Calculated properties

## silicon carbide (P63mc, #186), vanadium replacing silicon at the carbon-core 30° Shockley partial basal dislocation, 4H polytype, Burgers vector 1/3⟨1-100⟩, line along ⟨11-20⟩, glide plane (0001), core structure: glide set, with its core atoms paired along the line, one defect per 12.3 Å of line
HSE06 on r2SCAN geometries results
remark: not checked against measurements
most stable charge state (at the core, Fermi level at mid-gap): 0.00 e
most stable charge state (in the bulk, Fermi level at mid-gap): 0.00 e
transition level above the bulk valence band (+1/0, at the core): 0.68 eV
transition level above the bulk valence band (0/-2, at the core): 2.28 eV
transition level above the bulk valence band (+1/0, in the bulk): 1.05 eV
transition level above the bulk valence band (0/-1, in the bulk): 1.96 eV

## gaseous Al(nPr)Cl, name: chloro(propyl)aluminium
ωB97M-V without VV10//ωB97X-D3(BJ) results
dipole moment: 2.18 D

## perovskite-type BaTiO3 co-doped on the O sublattice with 1 N and 1 F per 8 formula units, lowest-energy ordering found, stress-free Cm structure, pseudocubic setting with a ≤ b ≤ c, clamped single-domain response at 0 K
LDA results
remark: the same calculation in r2SCAN+rVV10 missed its lab check; a very soft mode makes the permittivity uncertain along one axis; functionals disagree over twofold along one direction; the cell is polar, so this may be a frozen ferroelectric's response
lowest principal static permittivity: 32.5
middle principal static permittivity: 840
highest principal static permittivity: 850

## H-terminated Ge(100)-(2×1) (one H per dimer atom), etch step (*Ge)2(*GeH)GeF + H2O(g) → (*Ge)2GeF(OH) + *GeH2 (H2O breaking the Ge-Ge dimer bond), in-plane cell area of 1.28 nm²
rev-vdW-DF2//r2SCAN+rVV10 results
remark: not checked against measurements
adsorption energy before reaction (negative if bound): -0.34 eV
reaction energy (from the separated reactants to the product): -0.19 eV

## α-cristobalite SiO2(101) surface with 4.9 single silanol groups per nm², N atom (in C12H33N4Ti; bonded to 2 C and Ti; N-C 1.45 to 1.46 Å, N-Ti 1.98 Å) of reacted Ti(NEtMe)4 (turned into C12H33N4Ti (with H from the slab, on O)), θ = 0.61 nm⁻²
HSE06 ΔSCF on r2SCAN+rVV10 geometries results
remark: its lab check passed, but had no case like this; other products may be lower
core-level N 1s binding energy (from the vacuum level of the adsorbate-free surface, calibrated to one measured line): 402.69 eV

## adsorbate-free Ru (0001) facet, C atom (bonded to 3 H and C; one of 4 alike) of intact adsorbed Hf(NEtMe)4, θ = 0.63 nm⁻²
r2SCAN ΔSCF on r2SCAN+rVV10 geometries results
remark: not checked against measurements
core-level C 1s binding-energy shift (relative to C bonded to 3 H and C in gaseous Hf(NEtMe)4, after adding the adsorbate-free surface's work function): -0.35 eV
initial-state part of the C 1s shift (relative to C bonded to 3 H and C in gaseous Hf(NEtMe)4, after adding the adsorbate-free surface's work function): 1.89 eV
final-state (screening) part of the C 1s shift (relative to C bonded to 3 H and C in gaseous Hf(NEtMe)4, after adding the adsorbate-free surface's work function): -2.24 eV

## gaseous AsH2, name: arsenic dihydride
PBE0-D3(BJ)//ωB97X-D3(BJ) results
remark: not checked against measurements
vertical ionization energy: 9.49 eV
vertical electron affinity: 1.15 eV
adiabatic electron affinity: 1.17 eV
anion vertical detachment energy: 1.15 eV

## a-InGaZnO (In:Ga:Zn = 2:3:1), O atom (bonded to 3 Ga and 1 Zn; to 2 Ga and 1 Zn without the defect; 3.88 Å from the defect) at an O vacancy holding one H (charge -1; as H on metal; the missing O was bonded to 1 In and 2 Ga; nearest metals Ga at 1.6 Å, Ga at 2.2 Å, In at 2.5 Å, Ga at 2.7 Å and Ga at 3.5 Å)
HSE06 on r2SCAN geometries results
remark: such values missed their lab check; a learned potential made the glass; it may ionize in a larger cell; metals trap two of the electrons, and in HSE06 such forms are almost never as stable as charge +1; the sign means little, as η is near 1
quadrupole coupling C_Q of ¹⁷O: 2.44 MHz